| Compound | Space group | Case | experimental value | Method | Remark | Result |
|---|---|---|---|---|---|---|
| rocksalt zirconium(III) nitride | Fm-3m, No. 225 | uniaxial strain ∥ [111]: +3%, transverse dimensions constant | - | PET-OMat-S (machine-learned potential) | without LO-TO splitting | highest-frequency Γ mode without LO–TO splitting 440 cm-1 |
| orthorhombic Zr2LaNaO6 | Amm2, No. 38 | - | - | MACE-MPA-0 (machine-learned potential) | - | lowest zone-center optical phonon frequency (negative if imaginary) -60.95 cm-1 |
| defect chalcopyrite mercury selenogallate | I-4, No. 82 | -0.75% [001] uniaxial strain | - | PBEsol | - | orientationally averaged effective hole mass (harmonic average) 0.210 m₀; E_strain 0.145 meV/atom; longitudinal stress in uniaxial tension (+) or compression (−) -0.223 GPa |
| Cd2HgZnS4 | P3m1 | -2% uniaxial strain along [11-20] | - | PBEsol | - | average lateral strain 0.680 % |
| tetragonal cadmium diarsenide | I4_122, No. 98 | - | band gap = 1.0 eV (approximate value, crystalline) | MS2 | - | theoretical VBM–CBM gap 0.56 eV |
| tetragonal ordered CdHf0.5Ti0.5O3 | I4/m, No. 87 | - | - | PBE | - | theoretical VBM–CBM gap 1.43 eV |
| HfSnPt2S8 | C2/m | - | - | PBEsol | - | conduction-band effective mass 0.36 m₀ |
| tetragonal LiSbSe2 | I4_1/amd, No. 141 | under biaxial strain of -1.5% in the (100) plane | - | PBEsol | - | atomic volume 21.8 A^3/atom |
| monoclinic SnIn4Ag3 | Pm, No. 6 | - | - | PET-OMat-S (machine-learned potential) | without LO-TO splitting | highest-frequency Γ mode without LO–TO splitting 142 cm-1 |
| trigonal Ru2Mo2CP3 | P3m1, No. 156 | +2.25% (0001) biaxial strain, out-of-plane dimension fixed | - | r²SCAN | - | density of states N(E) averaged over approximately E_F ± 0.2 eV 0.600 states/eV per atom; E_strain 18.87 meV/atom; ⟨σ_∥⟩ (tension positive) 9.694 GPa |
| Sn2V4C3Ge3 | P3m1 | - | - | PBEsol | - | density of states N(E) averaged over approximately E_F ± 0.4 eV 0.827 states/eV per atom; spin polarization ratio near the Fermi energy 6.94 %; largest on-site spin moment 1.479 μ_B |
| rhombohedral HfPbO2F2 | R3m, No. 160 | - | - | SevenNet-l3i5 (machine-learned potential) | - | bulk modulus K 98 GPa |